First-principles data

| Compound | Space group | System | Functional | Remark | Result | experiment |
|---|---|---|---|---|---|---|
| Zn$_2$SnSiAs$_4$ | I$\bar{4}$ | - | r²SCAN+rVV10 | - | elongation of the Wulff polyhedron 1.04; flatness of the equilibrium crystal shape 1; Wulff area ratio A$_{hkl}$/A$_{total}$ for the dominant form 38 %; weighted surface energy of the Wulff shape 0.892 J/m2; formation energy E$_f$ of 5 nm NPs -0.090 eV atom⁻¹; sphericity of the Wulff shape 0.96 | - |
| CaLa$_3$Te$_4$ | Cmmm | - | r²SCAN+rVV10 | - | net spin moment 0.0 Bohr magnetons per atom | - |
| Sn$_5$Te$_7$ | C2/m | (20$\bar{3}$)-oriented surface | r²SCAN+rVV10 | - | workfunction 5.0 eV | - |
| Li$_2$PdAl | F$\bar{4}$3m | - | r2SCAN meta-GGA | - | net spin moment 0.0 Bohr magnetons per atom | - |
| Cs$_{16}$Hg$_7$ZnI$_8$Br$_{24}$ | Cm | (11$\bar{1}$)-oriented surface | r2SCAN meta-GGA | - | specific surface energy 0.1 J/m2 | - |
| Ba11In6O3 | I4/mcm | (111) surface | r2SCAN meta-GGA | - | specific surface energy 0.6 J/m2 | - |
| Mn$_3$FeAl$_4$ | P4/mmm | - | r2SCAN meta-GGA | - | cell volume per atom 14 Å³/atom | - |
| Sr$_3$(PO$_4$)$_2$ | C2/c | - | r2SCAN meta-GGA | - | ρ$_{calc}$ 3.95 g cm⁻³; decomposition energy ΔE$_d$ (compound minus competing phases) 29 meV/atom; cohesive energy per atom 5.82 eV atom⁻¹ | Sr3(PO4)2 (trigonal, R-3m): density = 4.53 g/cm³ |
| A-site-ordered perovskite SrCu$_3$Ru$_4$O$_{12}$ | - | (100)-oriented surface | r2SCAN meta-GGA | - | ΔE_O* (r2SCAN) 1.163 eV; ΔE$_{ads}$(OOH) at the r²SCAN level 2.80 eV; ΔE(O*) − ΔE(OOH*) computed with r2SCAN -1.64 eV | - |
| Sc$_{11}$Ge$_{10}$ | I4/mmm | point defect F$_{\mathrm{i}}$ | r2SCAN meta-GGA | - | binding energy of a single interstitial F atom 3.53 eV; change in cell volume induced by one extra fluorine atom 10.2 Å³; change in total magnetic moment of the cell on adding one F atom 0.00 μB | - |
| Ba$_2$MnTeO$_6$ | Fm$\bar{3}$m | - | HSE06 hybrid DFT | - | calculated E$_g$ (direct) 2.55 eV; ρ$_{calc}$ 6.63 g cm⁻³; decomposition energy ΔE$_d$ (compound minus competing phases) -42 meV/atom | - |
| Y$_3$VO$_6$ | Cmc2$_1$ | - | r2SCAN meta-GGA | the magnetic order is undecided | net spin moment 0.2 Bohr magnetons per atom | - |
| Ba$_7$VW$_8$O$_{32}$ | P1 | (1$\bar{1}$1)-oriented surface | r2SCAN meta-GGA | - | specific surface energy 0.5 J/m2 | - |
| chalcopyrite ZnSnP2 | I-42d | - | r2SCAN meta-GGA | - | electron–phonon contribution to dE_g/dT near 300 K (r2SCAN phonons, no thermal expansion) -0.299 meV/K | - |
| orthorhombic perovskite YCoO$_3$ | - | (121)-oriented surface, spin-restricted | r²SCAN+rVV10 | - | specific surface energy 2.0 J/m2 | - |
| Cu$_3$InO$_6$ | R$\bar{3}$m | - | r²SCAN+rVV10 | - | bulk modulus B$_0$ 57 GPa | - |
| Sc$_{11}$Cu$_4$Al$_9$ | Cmmm | - | r2SCAN meta-GGA | - | E$_f$ -0.5 eV atom⁻¹ | - |
| V$_{20}$Si$_4$C$_7$P | Cmm2 | (111)-oriented surface | r2SCAN meta-GGA | - | specific surface energy 3.0 J/m2 | - |
| MgZnO$_2$ | Pna2$_1$ | - | HSE06 hybrid DFT | - | net spin moment 0.0 Bohr magnetons per atom | - |
| ScMnGe | P$\bar{6}$2m | - | r2SCAN meta-GGA | - | E$_f$ -0.7 eV atom⁻¹ | - |
| In6MoO12 | R-3 | Ni on In's site | the study of a defect (r²SCAN, against HSE06's band edges) | - | E$_f$(defect) at E$_F$ = (E$_V$ + E$_C$)/2 for the most favorable chemical potentials 0.98 eV | - |
| La2CuInS5 | Pnma | - | r2SCAN meta-GGA | - | bulk modulus B$_0$ 81 GPa | - |
| ScTi$_3$As$_2$ | I4mm | - | r2SCAN meta-GGA | - | bulk modulus B$_0$ 124 GPa | - |
| Rb2NpO4 | I4/mmm | - | r²SCAN+U | - | maximum on-site magnetic moment 0.96 μB; μ$_{0M}$ 0.00 T; energy gain of the FM state over the most stable alternative spin configuration -14 meV per magnetic atom | - |
| Ge$_2$P$_2$Se$_5$ | P$\bar{3}$m1 | - | HSE06+D3 | - | calculated band gap 0.5 eV | - |
| LaAu$_4$Zn$_6$ | P$\bar{6}$m2 | (11$\bar{2}$0)-oriented surface | r2SCAN meta-GGA | - | specific surface energy 1.0 J/m2 | - |
| NaZr$_2$AsTe$_2$ | R$\bar{3}$m | - | DFT-LDA | - | net spin moment 0.0 Bohr magnetons per atom | - |
| CaNiRuGe$_2$ | I$\bar{4}$m2 | - | r2SCAN meta-GGA | - | net spin moment 0.0 Bohr magnetons per atom | - |
| wurtzite MgTe | - | - | HSE06 hybrid DFT | - | calculated E$_g$ (direct) 3.31 eV | band gap = 3.49 eV (β, wurtzite, direct) |
| rhombohedral Bi | R$\bar{3}$m | - | r2SCAN meta-GGA | - | ρ$_{calc}$ 9.43 g cm⁻³; cohesive energy per atom 2.28 eV atom⁻¹; electronic density of states at the Fermi level N(E$_F$) 0.088 per eV per atom | density = 9.78 g/cm³ (printed as specific gravity), cohesive energy = 207.1 kJ/mol (atomisation enthalpy at 298 K) |
| BaNd2S4 | Pnma | - | an optimally tuned hybrid | 4f levels left out | calculated band gap 3.1 eV | - |
| Zn$_{17}$CrW$_{18}$N$_{36}$ | C2/m | - | r2SCAN meta-GGA | - | ρ$_{calc}$ 11.67 g cm⁻³; decomposition energy ΔE$_d$ (compound minus competing phases) 45 meV/atom; cohesive energy per atom 5.20 eV atom⁻¹ | - |